Computed values

Calculations on a vacancy of N next to a vacancy of Si in β-Si3N4 (space group P63/m) (on the N site with 3 Si neighbours at a mean 1.73 Å, net spin 0 μB at charge -1 and 1 μB at charge -2, in a metastable form at charge -1) with r2SCAN (remark: a lower electronic state was found; one charge is never the lowest (negative U); such values missed their lab check) yield an emission bandwidth at 0 K for electron capture by a center of charge -1 of 0.42 eV.

With B3LYP-D4/C-PCM, we obtain for the first activated complex formed as H<sub>3</sub>PO<sub>4</sub> breaks the Si–N bond of Si(NH<sub>2</sub>)<sub>2</sub>F–NH<sub>2</sub> (a cluster mimicking silicon nitride) in aqueous medium (3 further explicit waters, etchant at 1 mol/L, associative path; at this point: Si-O forms) an internuclear distance of the scissile Si–N bond to the leaving group of 1.836 Å, an absolute value of the imaginary frequency of 37 cm⁻¹, an internuclear distance of the nascent Si–O bond of 3.056 Å and an entering group–reaction centre–leaving group angle of 84 deg.

With rev-vdW-DF2, we obtain for atomic I adsorbed on Si-terminated TaSi2(10-12) precovered with 6.5 I per nm² (in-plane cell area 1.53 nm²) (remark: this method missed its lab check on clean surfaces; the surface itself rearranges; the search may have missed a lower arrangement of the layer) a change in adsorption energy relative to the clean surface (positive = weaker binding) of 1.42 eV.

Calculations on a hafnium–oxygen divacancy (VHf–VO) in monoclinic hafnium dioxide (charge -3, spin 1/2, on the O site with 3 Hf at a mean 2.08 Å, about C1 symmetry, nucleus: Hf with 7 O at 2.05 to 2.25 Å, 3.37 Å from the atom with the most spin) with PBEsol on HSE06 geometries yield a Voronoi atomic spin population ρ of 0.011 electrons.

Calculations on cyclo-CH(SiH<sub>3</sub>)CHCHCHCH/CoSi(100) (Co/Si termination) with detailed balance with unit sticking on RPBE//rev-vdW-DF2 (remark: the same calculation in rev-vdW-DF2 missed its lab check on binding energies; some starts fell apart, so it may be short-lived) yield a log10 of the thermal desorption rate constant k<sub>des</sub> in s⁻¹ at 200 °C of 11.1, a log10 of the thermal desorption rate constant k<sub>des</sub> in s⁻¹ at 300 °C of 12.4 and a log10 of the thermal desorption rate constant k<sub>des</sub> in s⁻¹ at 400 °C of 13.2.

With PBEsol ΔSCF on r2SCAN+rVV10 geometries, we obtain for a Cl atom (bonded to Mo, and to 2 Ru of the surface) of intact adsorbed MoCl5 on Ru(0001)-(2×2) with 0.25 ML of O in hcp sites (areal coverage of 0.99 per square nanometer) (remark: its lab check passed, but had no case like this; at best metastable, as a reacted form is lower) a binding energy of the Cl 2p3/2 photoemission line (zero at the Fermi level, calibrated using one measured line) of 198.88 eV.

Calculations on aniline adsorbed on NiAl(110) (clean surface) (A = 0.92 nm² per cell) with transition-state theory on rev-vdW-DF2//r2SCAN+rVV10 (remark: not checked against measurements) yield an Arrhenius E<sub>des</sub> for intact molecular desorption at 250 °C of 0.86 eV, a lg(k<sub>des</sub>/s⁻¹), molecular desorption, T = 150 °C of 7.2, a lg(k<sub>des</sub>/s⁻¹), molecular desorption, T = 250 °C of 9.2, a lg(k<sub>des</sub>/s⁻¹), molecular desorption, T = 350 °C of 10.5 and a lg(k<sub>des</sub>/s⁻¹), molecular desorption, T = 450 °C of 11.4.

Calculations on the band of the bend of OH bonded to Si (mixed with the motion of the slab's own bonds; Si-O stretch of OH bonded to Si; the 3rd highest in wavenumber of 4 such; one mode per cell) at the reacting site before the step O-H* + SiMe3(NMe2) → O-SiMe2(NMe2)* + CH4 on amorphous SiO<sub>2</sub> with a surface OH density of 4.1 nm⁻² (in-plane cell area of 1.5 nm²) with r2SCAN+rVV10 (remark: one small patch, and a learned potential made the glass; less sure, as it couples to atoms that were held) yield a weight of the assigned motion in the band of 55 %.

With ωB97M-V/SMD//B3LYP-D4, we obtain for the aqueous cleavage of the Ga-N bond of Ga(OH)2(H2O)-NHGa(OH)2(H2O) (a cluster model of GaN) by oxalic acid (3 additional explicit water molecules, 1 M etchant, pathway in which the metal first binds the incoming group) (remark: this method missed its lab check; in ωB97M-V/SMD it lies below a neighboring minimum, so is no barrier from that side; the vibrations don't confirm a saddle; includes the metal's uptake of water; the metal may hold too few waters; forms with a further bridge, which can be much lower, were left out) a Gibbs energy of activation Δ‡G for TS1 measured from the isolated reactants (formation of the Ga-O bond, 25 °C) of -6.2 kJ mol⁻¹.

Calculations on wurtzite-type AlN with yttrium substituted on 16.7% of the cation sites ((0001) film, ε<sub>xx</sub> = ε<sub>yy</sub> = 0%, single SQS cell (Al<sub>40</sub>Y<sub>8</sub>N<sub>48</sub>)) with r2SCAN+rVV10 yield an effective coordination number (ECN) of Al of 4.0, a mean bond length at Al sites of 1.907 Å, an effective coordination number (ECN) of Y of 4.0, a mean bond length at Y sites of 2.208 Å, an effective coordination number (ECN) of N of 3.7 and a mean bond length at N sites of 1.924 Å.

With r2SCAN, we obtain for a Zn atom (neighbours O at 1.96, 1.99, 2.03, 2.11 and 2.20 Å; H at 2.16 Å; nearest metal In at 2.94 Å; 2.16 Å from the defect) at interstitial H (charge 0; as H on metal; nearest metals Zn at 2.2 Å, In at 2.5 Å, In at 2.6 Å, In at 2.9 Å and Zn at 3.0 Å) in amorphous In-Zn mixed oxide with a molar In-to-Zn ratio of 1:2 (remark: a learned potential made the glass; the structure isn't a minimum in HSE06; the isotropic part lacks core polarization; this form is never the stable one in HSE06) an A<sub>iso</sub>(⁶⁷Zn) of -26.1 MHz, a ⁶⁷Zn hyperfine principal value (smallest in magnitude) of -21.8 MHz, an intermediate-magnitude principal value of the ⁶⁷Zn hyperfine tensor of -26.9 MHz and a zinc-67 principal hyperfine parameter A of largest magnitude of -29.6 MHz.

Calculations on gaseous WCp(CO)2(NO) (name: dicarbonyl(cyclopentadienyl)(nitrosyl)tungsten) with ωB97M-V without VV10//ωB97X-D3(BJ) yield a dipole moment μ of 4.51 D.